Task: estimate the TASK on r²SCAN+rVV10 geometries result for a shorted metal-ferroelectric-metal structure of Pca2_1 Hf0.5Zr0.5O2(001) with W(110) as top and bottom electrodes (8 cation planes thick, ordered alloy, bcc W strained to fit the film, abrupt single-domain model, polarization counted from cubic fluorite, with 1 O added for each outermost cation at its top interface, polarized away from the top interface) (remark: not checked against measurements).
Answer: E_⊥ in the film (normal to the film plane, negative if opposing P) -1.6 MV/cm

Q: What does r²SCAN-D4//ωB97X-D3(BJ) give for the gas-phase dissociative ionization e⁻ + CH2NMe2 → CH3N(CH)CH3⁺ + H + 2 e⁻ (parent molecule: dimethylaminomethyl radical) (remark: not checked against measurements)?
A: The thermochemical threshold E_th(0 K) is 10.42 eV.

Task: estimate the HSE result for the point defect Ag(Al) in InAl3P4 [P-43m, no. 215] (ordered alloy).
Answer: zero-phonon transition energy for electron capture by the q = -1 defect 1.18 eV, relaxation energy E_rel (electron capture, initial charge -1) 0.17 eV, average phonon energy for electron capture in charge state -1 35 meV, lower bound on the Huang–Rhys factor S for electron capture in charge state -1 4.9, configuration-coordinate crossing-point barrier for electron capture by the -1 charge state 1.46 eV and emission peak energy for radiative electron capture in charge state -1 1.00 eV

Task: estimate the r²SCAN+rVV10//rev-vdW-DF2 result for the SiHI2_ads → SiI2_ads + H_ads step on the Ru/Si-terminated surface of CsCl-type RuSi(110) (remark: not checked against measurements).
Answer: reaction energy E_rxn, non-interacting separate adsorbates 0.62 eV

Q: What does r²SCAN ΔSCF give for an O atom (neighbours Ga at 2.02 Å (which has 5 O), In at 2.07 Å (5 O), In at 2.11 Å (5 O), Ga at 2.20 Å (5 O); 2.73 Å from the defect) at an O vacancy (charge 0; the missing O was bonded to 2 In and 2 Ga; nearest metals Ga at 1.5 Å, In at 1.9 Å, In at 2.3 Å, Ga at 2.5 Å and Ga at 3.4 Å) in amorphous In-Ga-O with In:Ga = 1:2 (remark: not checked against measurements; a learned potential made the glass)?
A: The oxygen 1s core-level binding energy minus its mean value in the film without defects is -0.45 eV.

Task: estimate the ωB97M-V/C-PCM//B3LYP-D4 result for neutral V–O bond hydrolysis in VO(OH)2–OVO(OH)2 (V2O5 cluster model) in water (microsolvated by 3 additional waters, hydrolysis in pure water) (remark: this method missed its lab check; includes the metal's uptake of water; the metal may hold too few waters; forms with a further bridge, which can be much lower, were left out).
Answer: G(reactant complex) − G(separated reactants) at 25 °C 38.4 kJ/mol, relative Gibbs free energy of the V–O cleavage TS at 25 °C (separated reactants = 0) 89.2 kJ/mol and Gibbs free energy of the product complex relative to the separated reactants at 25 °C 47.4 kJ/mol

Task: estimate the HSE06-D3(BJ)//r²SCAN+rVV10 result for the reaction RuCpEt(CO)2 → Ru(C5H5)Et(CO)* + CO (RuCpEt(CO)2 = dicarbonyl(cyclopentadienyl)(ethyl)ruthenium) on hydroxylated monoclinic ZrO2 (-111) surface with a bridging OH density of 4.5 nm⁻² (simulation cell cross-section 1.33 nm²) (remark: not checked against measurements).
Answer: final-state energy with products adsorbed, relative to reactants at infinite separation -0.31 eV, ΔE_rxn (separated reactants → separated products) 0.19 eV and energy required to desorb the gaseous product 0.50 eV

Task: estimate the RPBE on rescaled rev-vdW-DF2 geometries result for O in place of one Si atom in the top plane of the Si-terminated CoSi2(111) surface (O relaxes off the site) (remark: the same calculation in rev-vdW-DF2 missed its lab check on pure metals; the thin clean slab is slightly more stable with its upper planes slid).
Answer: substitution energy of O for Si (O referenced to gas-phase H2O minus H2, Si to solid Si) 1.64 eV

Q: What does r²SCAN on r²SCAN+rVV10 geometries give for W on the Hf sublattice at the 180° domain boundary on (010) in polar orthorhombic Hf0.5Zr0.5O2 (Pca2_1, No. 29) (tetragonal distortion pattern retained, polar layers in registry, alternating (001) cation planes, q = +2, defect at fractional coordinates (0, 0, 0) of the nonpolar parent, 53 Å² of wall per defect) (remark: not checked against measurements; the wall slides freely from some places; uncorrected for its images' field, which can attract the wall)?
A: The E_bind (defect–wall, positive when attractive) is 0.642 eV.

Task: estimate the r²SCAN result for a Ga atom (bonded to 4 O; 3.34 Å from the defect) at an O vacancy holding one H (charge -1; as H on metal; the missing O was bonded to 1 In, 1 Ga and 2 Zn; nearest metals Ga at 2.0 Å, In at 2.1 Å, Zn at 2.3 Å, Zn at 2.4 Å and In at 3.6 Å) in InGaZnO4 in the amorphous phase (remark: not checked against measurements; a learned potential made the glass; it may ionize in a larger cell; metals trap two of the electrons, and in HSE06 such forms are almost never as stable as charge +1; without the cell's charged background, about 0.2 eV higher per unit of positive charge; with the core hole its sign may differ).
Answer: Ga 1s binding energy shift in the initial-state approximation, relative to the Ga mean in the pristine film -0.15 eV and initial-state gallium 1s core-electron binding energy minus that of the same atom without the defect 0.09 eV

Q: What does RPBE//rev-vdW-DF2 give for the reaction Al(CH3)3* + TaI5* → Al(CH3)3I* + TaI4* on Al-terminated Al3Ta(110) (remark: only an estimate, as no saddle converged; further bonds break past the saddle)?
A: The energy barrier measured from the isolated adsorbed reactants is 0.80 eV.

Q: What does ωB97M-V//ωB97X-D3(BJ) give for Re(NH2) → Re + NH2 (gas phase) (remark: not checked against measurements)?
A: The bond dissociation energy (BDE) at 0 K is 2.64 eV.

Task: estimate the r²SCAN result for Heusler Ru2NbAl (remark: not checked against measurements; it has a gap in HSE06, so may be no metal).
Answer: relative Fermi surface area of closed hole-like pockets 47 % and closed electron pocket share of the Fermi surface area 53 %

Task: estimate the PBE0-D3(BJ)/SMD//B3LYP-D4 result for Ge–O bond cleavage in GeF3-OSiH3 (a cluster model of SiGe oxide) by aqueous OH⁻ (with 3 extra explicit water molecules and 1 M etchant, via an associative route) (remark: this method missed its lab check; no saddle was found, so a constrained structure stands in for it; in ωB97M-V/SMD it lies below a neighboring minimum, so is no barrier from that side).
Answer: free energy of TS1 (Ge–O formation with H transfer) relative to the isolated reactants at 25 °C 37.9 kJ/mol

Task: estimate the r²SCAN-D4//ωB97X-D3(BJ) result for the gas-phase dissociative ionization e⁻ + EtCOMe → CH3CHC(O)CH3 + H⁺ + 2 e⁻ (parent molecule: 2-butanone).
Answer: thermochemical threshold E_th(0 K) 17.18 eV

Q: What does PBE0-D3(BJ)//ωB97X-D3(BJ) give for gaseous IrMe2 (name: dimethyliridium) (remark: not checked against measurements)?
A: The vertical ionization energy is 7.88 eV, the adiabatic ionization potential is 7.82 eV and the EA_vert is 0.85 eV.

Q: What does ωB97X-D3(BJ) give for the gas-phase reaction Ru(chd)(CO)2 + HOSiH2OSiH2OH → RuH(OSiH2OSiH2OH)(chd)(CO)2 (second reactant: a molecular model of a pair of neighbouring silanols; surface modeled: silica; chd: 1,3-cyclohexadiene) (remark: the new group bends back onto the metal, which a surface may not allow)?
A: The distance in the product between the formerly bonded H and O atoms is 2.63 Å, the product Mayer bond order for the broken hydrogen–oxygen bond is 0.00, the d(Ru–H) of the new bond in the product is 1.56 Å, the Mayer bond index for the Ru-H bond formed in the product is 0.90, the d(Ru–O) of the new bond in the product is 2.05 Å and the Mayer bond index for the Ru-O bond formed in the product is 0.46.

Task: estimate the transition-state theory on rev-vdW-DF2//r²SCAN+rVV10 (no better than guessing on published processes) result for the initial uptake of Si2H6 with no inhibitor on bare Si0.5Ge0.5(100), with buckled dimers (p(2×2)) versus amorphous SiO2 with 4.1 OH per nm² (precursor at 10 Pa) (remark: this method missed its lab check on sticking probabilities; first steps on ideal surfaces, not a film's selectivity; one patch of a glass that a learned potential made; the limits are for a further step that takes 1 s or no time; the slab has a lower form; this approach missed its lab check on selectivity).
Answer: common logarithm of the uptake rate on the bare SiGe surface normalized to that on SiO2 (lower limit, 400 °C) 6.5, common logarithm of the uptake rate on the bare SiGe surface normalized to that on SiO2 (lower limit, 500 °C) 4.8, common logarithm of the uptake rate on the bare SiGe surface normalized to that on SiO2 (lower limit, 600 °C) 3.9, upper bound on log10 of the uptake rate ratio of bare SiGe to SiO2 at 400 °C 9.2, upper bound on log10 of the uptake rate ratio of bare SiGe to SiO2 at 500 °C 8.0 and upper bound on log10 of the uptake rate ratio of bare SiGe to SiO2 at 600 °C 7.1

Task: estimate the B2GP-PLYP-D3(BJ)//ωB97X-D3(BJ) result for the gas-phase ion-pair formation e⁻ + AlMeBr2 → AlMeBr⁺ + Br⁻ + e⁻ (remark: not checked against measurements).
Answer: thermochemical threshold E_th(0 K) 7.91 eV

Task: estimate the r²SCAN result for the point defect Ta(i) in tantalum disilicide [P6_222, no. 180] (remark: not checked against measurements).
Answer: E_f,eff (300 °C, stoichiometric composition) 6.93 eV

Task: estimate the rev-vdW-DF2 result for ligand dissociation over Si-terminated NiSi2(111) (*Ni(CH3CH(CH3)NCHCNCH(CH3)CH3) → *Ni + *CH3CH(CH3)NCHCNCH(CH3)CH3) (remark: this method missed its lab check; no saddle, as the path falls straight to the products).
Answer: top of the proposed energy profile, referenced to the adsorbed reactant 0.50 eV

Task: estimate the r²SCAN+rVV10 result for a surface O atom (bonded to 3 Al, and to Si of the adsorbate; 0.1 Å above the adsorbate-free surface's top heavy atom) beside the adsorbed product of the step SiMe3Cl → SiMe3* + Cl* on clean α-Al2O3(0001) slab (adsorption density 0.73 nm⁻²) (remark: the product may have lower forms).
Answer: min. O-Al bond distance 1.84 Å, longest O–Al bond 2.25 Å and r(O_surf–Si_ads) 1.72 Å

Task: estimate the GGA-PBEsol result for interstitial He at the dislocation whose line lies at 60° to its 1/2⟨110⟩ Burgers vector in aluminium [Fm-3m, no. 225] (dislocation with b = 1/2⟨110⟩ lying along ⟨110⟩ in the (111) slip plane, defect–image distance 8.5 Å along the line).
Answer: d_NN(He) at the dislocation core 2.14 Å, Löwdin charge on He at the dislocation core 0.12 e, core-centre distance of the minimum-energy site 2.0 Å and percentage excess in Voronoi volume at its preferred site in the pristine core 5.5 %

Q: What does r²SCAN+rVV10 give for 2H-WSe2:Nb (P63/mmc, [Nb] = 5.0×10²⁰ cm⁻³, 3.12% of W sites) (bulk layered crystal, periodic array of neutral dopants, at the undoped r2SCAN+rVV10 lattice, site symmetry -6m2) (remark: not checked against measurements)?
A: The mean NN distance d_NN of Nb is 2.570 Å, the shift of Nb away from its nominal lattice site is 0.00 Å and the mean NN distance d_NN of the replaced atom (undoped host) is 2.533 Å.

Task: estimate the r²SCAN + spin-orbit coupling result for β′-AgZn (remark: not checked against measurements).
Answer: spin-summed Fermi surface area 37.5 Å⁻², v_F (Fermi-surface average) 15.5 ×10⁵ m/s and g(E_F), electronic density of states per atom at the Fermi level 0.234 states/(eV atom)

Task: estimate the ωB97M-V/SMD//B3LYP-D4 result for the aqueous cleavage of the Ge-O bond of GeF3-OGe(OH)3 (a cluster model of GeO2) by HCl (3 further explicit waters, etchant at 1 mol/L, its parts already together, associative path) (remark: this method missed its lab check).
Answer: G(reactant complex) − G(separated reactants) at 25 °C 8.1 kJ/mol, G_rel of the 1st intermediate (adduct, T = 25 °C, referenced to separated reactants) -10.0 kJ/mol, Gibbs free energy of TS2 (Ge–Cl bond formation) relative to the separated reactants at 25 °C -3.7 kJ/mol, ΔG(IM2) relative to isolated reactants (adduct, T = 25 °C) -36.8 kJ/mol, Gibbs free energy of the third intermediate (adduct) relative to the separated reactants at 25 °C -43.8 kJ/mol and Gibbs free energy of the fourth transition state (H transfer) relative to the separated reactants at 25 °C -27.5 kJ/mol

Q: What does r²SCAN+rVV10 give for an Pd(111) substrate with a pseudomorphic Ir coating (remark: this method missed its lab check on wetting; the program warned about an electronic state; the slab's magnetism may be an artefact)?
A: The incremental formation energy per atom of layer 2 vs. unstrained bulk metal is -0.03 eV and the incremental formation energy per atom of layer 3 vs. unstrained bulk metal is -0.05 eV.

Q: What does r²SCAN+rVV10 give for the reaction Hf(NEtMe)4 → Hf(NEtMe)3* + NEtMe* (Hf(NEtMe)4 = tetrakis(ethylmethylamido)hafnium) at a full inhibitor layer of bis(dimethylamino)dimethylsilane (bound by SiMe2(NMe2)2 → SiC4H12N* + C2H6N*; 1.3 per nm²) on bare W(110) surface (simulation cell cross-section 1.48 nm²) (remark: not checked against measurements; the inhibitors move aside, over an unknown barrier)?
A: The final-state energy with products adsorbed, relative to reactants at infinite separation is 1.15 eV.

Q: What does transition-state theory on PBEsol with r²SCAN+rVV10's prefactor give for an isolated Ir adatom on Cu(111) under 3% biaxial compressive strain (remark: not checked against measurements; only a scale, as the barrier is under 3 kT)?
A: The single-path hopping rate in the most favorable direction at 250 °C is 1.8e+11 s⁻¹ and the single-path hopping rate in the most favorable direction at 400 °C is 3e+11 s⁻¹.

Task: estimate the transition-state theory on rev-vdW-DF2//r²SCAN+rVV10 result for the reaction [C4H7O2]* + HfCp(NMe2)3 → NMe2* + [C4H7O2]Hf(C5H5)(NMe2)2* (HfCp(NMe2)3 = (cyclopentadienyl)tris(dimethylamido)hafnium) at a full inhibitor layer of butanoic acid (bound by nPrCOOH → C4H7O2* + ½ H2; 6.3 per nm²), less one molecule per cell, on bare Ru(0001) surface (supercell area 1.57 nm², p_gas = 10 Pa) (remark: not checked against measurements; a structure isn't fully relaxed; a surface atom is drawn up, over an unknown barrier; from a constrained structure, not a true saddle; its electronic state is in doubt; the final products' energy is unknown; with estimated vibrations).
Answer: log10 of the site-normalised net rate (s⁻¹) at 150 °C, parallel reactions not considered -83.0, log10 of the site-normalised net rate (s⁻¹) at 250 °C, parallel reactions not considered -68.5 and log10 of the site-normalised net rate (s⁻¹) at 350 °C, parallel reactions not considered -58.6

Task: estimate the HSE result for interstitial H near the interface of amorphous HfO2 on amorphous InGaZn4O7 (0.7 Å into the amorphous HfO2 from interface 2, bonded to 1 O at charge +1, bonded to 1 In + 1 Zn at charge -1, Fermi level at the VBM of amorphous InGaZn4O7, against H2 molecules) (remark: one site in one model; its depth differs with its charge; not checked against measurements).
Answer: formation energy of the defect with charge q = -1 3.44 eV

Q: What does r²SCAN+rVV10 with HSE06 band edges give for the point defect Mg(In) in zincblende indium(III) arsenide [F-43m, no. 216] (under the most favourable growth conditions for the dopant, Δμ_Mg = -1.26 eV and Δμ_In = -0.66 eV relative to the elemental phases) (remark: not checked against measurements)?
A: The formation energy in the -1 charge state with the Fermi level at the valence band maximum is 0.86 eV and the defect formation energy E^f for a mid-gap Fermi level is 0.65 eV.